Within r²SCAN, a Ge dangling bond (backed by two Si and one Ge) with added OH near the interface of SiO2 on relaxed Si0.5Ge0.5(001) (at a depth of 0.9 Å in the Si0.5Ge0.5 from interface 1) (remark: one site in one model; one charge is only metastable; a lower structure may be missing; the passivant also bonds to other atoms; its rebonding leaves an atom further out short of a bond; the same calculation in HSE06 missed its lab check) is found to have a Fermi level position above the Si0.5Ge0.5 VBM where the stable charge state changes between +1 and 0 of -0.69 eV.